DFT results

We ran r²SCAN+rVV10 on the reaction HfCp(NMe2)3 → C11H22HfN3* + H* (by C-H scission; HfCp(NMe2)3 = (cyclopentadienyl)tris(dimethylamido)hafnium) at a full inhibitor layer of octylphosphonic acid (bound by OctPO3H2 → PC8H18O3* + ½ H2; 5.4 per nm²) on bare W(110) (1.48 nm² cell) (remark: not checked against measurements; a surface atom is drawn up, over an unknown barrier; from a constrained structure, not a true saddle) and found that its TS energy relative to separated reactants is 11.05 eV, its energy barrier with respect to the adsorbed state is 11.62 eV and its shift of the transition-state energy by the inhibitor, inhibited less uninhibited surface, each at its best site is 14.26 eV.
When Zr₃NiO [#63] (r2SCAN structure, axes a < c < b) is calculated with r²SCAN+SOC, the G/A (ballistic) across (001) is 0.399 ×10¹⁵ S/m², the G/A (ballistic) across (100) is 0.545 ×10¹⁵ S/m², the G/A (ballistic) across (010) is 0.409 ×10¹⁵ S/m², the G/A (ballistic) across (110) is 0.532 ×10¹⁵ S/m², the G/A (ballistic) across (101) is 0.552 ×10¹⁵ S/m² and the G/A (ballistic) across (011) is 0.441 ×10¹⁵ S/m².
When the encounter complex in the gas-phase addition reaction of VOCl₃ with NH₃ yielding V(NH₂)(OH)Cl₃ (singlet) is calculated with PW6B95-D3(BJ)//ωB97X-D3(BJ) (remark: not checked against measurements), the ΔH(298 K) relative to separated reactants is -55.3 kJ/mol.
When the reaction B-C + H2 → B-H + H-C of one molecule with one B-C bond in amorphous SiBCN with 8 at.% H (Si₂₈B₂₄N₅₄C₈H₁₀ model) (at one 1.61 Å bond picked as typical, with the attacked B bonded to 2 N and 1 C, and the leaving C to 1 B and 3 Si at angles of 102°, 110° and 132° to the bond, with the molecule beside it, before it reacts) is calculated with r²SCAN+rVV10 (remark: the glass is a bond-switching model), the net charge on the attacked B by Bader partitioning is 2.17 e, the AIM charge on the departing carbon atom is -2.75 e, the AIM charge on the attacking hydrogen atom from the reactant molecule is 0.02 e and the net Bader charge on the transferring H is -0.02 e.
When a vacancy–F defect pair (VHf–FO) in hafnon (HfSiO₄) (in its lowest form at each charge) is calculated with DD-r²SCAN (remark: not checked against measurements), the relaxation volume ΔV_rel of the -3 charge state, Fermi energy at the valence band edge is 9.2 Å³, the relaxation volume ΔV_rel of the -3 charge state, Fermi energy at the conduction band edge is -2.4 Å³, the sensitivity of the defect formation energy to biaxial tensile strain in the (001) plane, charge state -3, electron chemical potential at the VBM is -113 meV/%, the rate of change of the formation energy with uniaxial-stress tensile strain along [100], q = -3, Fermi energy at the valence band edge, lowest value over orientations is -61 meV/% and the upper limit over orientations of the formation energy vs. tensile strain slope, uniaxial stress along [100], charge -3, Fermi energy at the valence band edge is -46 meV/%.
When interstitial Co (Coᵢ) diffusion in Zr [#194] is calculated with optB86b-vdW on r²SCAN geometries (remark: not checked against measurements; a lower path may be missing; activation energies built on it missed their lab check), the migration barrier Em (∥ [001]) is 0.36 eV and the 3D migration barrier is 0.36 eV.
We ran r2SCAN on NaTl [#63] (r2SCAN structure, axes c < b < a) and found that its G/A (ballistic) across (111) is 0.470 ×10¹⁵ S/m².
We ran HSE06 on r²SCAN+rVV10 geometries on a 3-layer stack of InSe in AbbA BaaB AbbA stacking (sites lettered from the bottom, anions in capitals) (remark: not checked against measurements) and found that its vacuum-aligned VBM (top-side vacuum, at fractional distance 0.13 from Γ to M) is -6.033 eV, its layer 1 contribution to the VBM (layers counted from the bottom) is 26 %, its layer 2 contribution to the VBM (layers counted from the bottom) is 48 %, its layer 3 contribution to the VBM (layers counted from the bottom) is 26 %, its CBM energy at the Γ point referenced to the top-surface vacuum level is -4.374 eV and its proportion of the conduction-band-edge state localised in layer 1 from the bottom is 30 %.